When a Cl atom (in Cl3Ge; bonded to Ge; one of 3 alike) of reacted GeCl4 (split into Cl3Ge (on Si) and Cl (on Si)) on dimerized Si(100) (2×1) with a monolayer of H, one on each dimer atom (adsorbate coverage of 0.85 per nm²) is calculated with r²SCAN ΔSCF on r²SCAN+rVV10 geometries (remark: not checked against measurements; other products may be lower), the Cl 2p3/2 BE shift (reference: Cl attached to Ge in GeCl4 vapor) is -2.87 eV, the Cl 2p3/2 XPS shift due to initial-state effects, relative to Ge-bound Cl in GeCl4 vapor is -1.17 eV and the final-state relaxation contribution to the Cl 2p3/2 chemical shift from chlorine bonded to germanium in the free GeCl4 molecule is -1.70 eV.
When a Cl atom (in AlCl3HHfO2; bonded to Hf; accepting 2 H bonds from O) of the adsorbed product of the step Al-O-H* + HfCl4 → Al-O-HfCl3* + HCl (earlier: AlMe3 monomer binds at O-H and loses Me as CH4, then H2O replaces the grafted group's Me with OH, releasing CH4 (twice)) on (101) face of alpha-cristobalite SiO2 carrying 4.9 hydroxyls per square nanometre as single silanols (adsorbate coverage of 0.61 per nm²) is calculated with r²SCAN ΔSCF on r²SCAN+rVV10 geometries (remark: not checked against measurements; the product may have lower forms), the Cl 2p3/2 BE shift (reference: Cl attached to Hf in HfCl4 vapor) is -1.21 eV, the Cl 2p3/2 XPS shift due to initial-state effects, relative to Hf-bound Cl in HfCl4 vapor is -0.53 eV and the final-state relaxation contribution to the Cl 2p3/2 chemical shift from chlorine bonded to hafnium in the free HfCl4 molecule is -0.68 eV.
When a Cl atom (bonded to Al and 2 Ni of the surface) of reacted SnCl4 (split into Cl3Sn (on Al and Ni) and Cl (on Al and Ni)) on bare NiAl(110) (coverage 1.08 per nm²) is calculated with PBEsol ΔSCF on r²SCAN+rVV10 geometries (remark: not checked against measurements; other products may be lower), the Cl 2p3/2 CLS vs. Sn-bonded Cl in gas-phase SnCl4 (WF of the adsorbate-free surface added) is -2.49 eV.
When a Cl atom (bonded to Ta; Cl-Ta 2.33 Å) of intact adsorbed TaCl5 on non-crystalline Al2O3 carrying 7.2 fluorine atoms per nm² of surface (adsorbate coverage of 0.90 per nm²) is calculated with r²SCAN ΔSCF on r²SCAN+rVV10 geometries (remark: not checked against measurements; one small patch, and a learned potential made the glass; the surface is metastable, as it has a lower form; a bond of the surface opens), the Cl 2p3/2 XPS peak shift on the binding-energy scale (zero at Cl bonded to Ta in gas-phase TaCl5, with its heavy neighbor 2.27 Å away) is -1.49 eV, the initial-state part of the Cl 2p3/2 shift (relative to Cl bonded to Ta in gaseous TaCl5, 2.27 Å from its heavy neighbour) is -0.73 eV and the final-state (screening) part of the Cl 2p3/2 shift (relative to Cl bonded to Ta in gaseous TaCl5, 2.27 Å from its heavy neighbour) is -0.76 eV.
We ran RPBE ΔSCF on r²SCAN+rVV10 geometries on a Cl atom (bonded to 3 Ru of the surface) of reacted SiMe3Cl (split into C3H9Si (on O) and Cl (on Ru)) on Ru(0001)-p(2×2)-O (θ = 1/4, hcp sites) (adsorbate coverage of 0.99 per nm²) (remark: not checked against measurements; other products may be lower) and found that its core-level Cl 2p3/2 binding-energy shift (relative to Cl bonded to Si in gaseous SiMe3Cl, after adding the adsorbate-free surface's work function) is -1.61 eV.
We ran HSE06 ΔSCF on r²SCAN+rVV10 geometries on a Cl atom (bonded to Si, and to Ga of the surface) of intact adsorbed SiHCl3 on bare non-crystalline InGaZnO4 (adsorbate coverage of 0.86 per nm²) (remark: not checked against measurements; one small patch, and a learned potential made the glass; partly dissociated, with a bond stretched by over 18%; at best metastable, as a reacted form is lower) and found that its Cl 2p3/2 BE shift (reference: Cl attached to Si in SiHCl3 vapor) is -1.35 eV.
We ran HSE06 ΔSCF on r²SCAN+rVV10 geometries on a Cl atom (bonded to B, and to Hf of the surface) of intact adsorbed BCl3 on OH-terminated amorphous HfO2 (6.7 OH nm⁻²) (adsorbate coverage of 0.84 per nm²) (remark: not checked against measurements; one small patch, and a learned potential made the glass; a bond of the surface opens) and found that its Cl 2p3/2 BE shift (reference: Cl attached to B in BCl3 vapor) is -3.30 eV.
When a Cl atom (bonded to Ir of the surface) of reacted Si2Cl6 (split into Cl2Si (on Ir and O), Cl3OSi (with O from the slab, on Ir) and Cl (on Ir)) on (2×2) phase of fcc-site O on Ir(111) at 1/4 ML coverage (adsorbate coverage of 0.98 per nm²) is calculated with PBEsol ΔSCF on r²SCAN+rVV10 geometries (remark: not checked against measurements; other products may be lower), the Cl 2p3/2 CLS vs. Si-bonded Cl in gas-phase Si2Cl6 (WF of the adsorbate-free surface added) is -3.56 eV.
When a Cl atom (bonded to Mo, and to 2 Cu of the surface; one of 2 alike) of intact adsorbed MoOCl4 on pristine Cu(111) (adsorbate coverage of 1.14 per nm²) is calculated with PBEsol ΔSCF on r²SCAN+rVV10 geometries (remark: not checked against measurements; at best metastable, as a reacted form is lower), the Cl 2p3/2 CLS vs. Mo-bonded Cl in gas-phase MoOCl4 (WF of the adsorbate-free surface added) is -2.01 eV.
We ran HSE06 ΔSCF on r²SCAN+rVV10 geometries on a Cl atom (bonded to Si, and to Si of the surface) of intact adsorbed SiMe3Cl on adsorbate-free β-Si3N4(0001) (adsorbate coverage of 0.67 per nm²) (remark: not checked against measurements; the surface is metastable, as it has a lower form; at best metastable, as a reacted form is lower) and found that its Cl 2p3/2 binding energy shift relative to Cl bonded to Si in gas-phase trimethylchlorosilane is 1.08 eV.
We ran PBEsol ΔSCF on r²SCAN+rVV10 geometries on a Cl atom (in Cl5W; bonded to W, and to 2 Rh of the surface) of reacted WCl6 (split into Cl5W (on Rh) and Cl (on Rh)) on pristine Rh(111) (adsorbate coverage of 1.01 per nm²) (remark: not checked against measurements; other products may be lower) and found that its Cl 2p3/2 CLS vs. W-bonded Cl in gas-phase WCl6 (WF of the adsorbate-free surface added) is -1.72 eV.
When a Cl atom (in Cl3Si; bonded to Si, and to Mo of the surface) of the adsorbed product of the step SiCl4 → SiCl3* + Cl* on pristine Mo(110) (adsorbate coverage of 0.89 per nm²) is calculated with r²SCAN ΔSCF on r²SCAN+rVV10 geometries (remark: not checked against measurements; the product may have lower forms), the Cl 2p3/2 CLS vs. Si-bonded Cl in gas-phase SiCl4 (WF of the adsorbate-free surface added) is -2.71 eV, the ΔBE_initial(Cl 2p3/2) vs. Cl bonded to Si in SiCl4(g), with Φ of the adsorbate-free surface added is 0.22 eV and the final-state contribution to the Cl 2p3/2 core-level shift relative to Cl bonded to Si in gas-phase SiCl4, with the work function of the adsorbate-free surface added is -2.93 eV.
We ran r²SCAN ΔSCF on r²SCAN+rVV10 geometries on a Cl atom (bonded to Hf, and to Al of the surface; one of 4 alike) of intact adsorbed HfCl4 on pristine AlN(10-10) (adsorbate coverage of 1.08 per nm²) (remark: not checked against measurements) and found that its Cl 2p3/2 BE shift (reference: Cl attached to Hf in HfCl4 vapor) is -1.64 eV, its Cl 2p3/2 XPS shift due to initial-state effects, relative to Hf-bound Cl in HfCl4 vapor is -0.37 eV and its final-state relaxation contribution to the Cl 2p3/2 chemical shift from chlorine bonded to hafnium in the free HfCl4 molecule is -1.27 eV.